DFT results

r2SCAN+rVV10 run on RhCs2Cl4F2 (space group I4/mmm) finished: volume = 26.6 Å³ per atom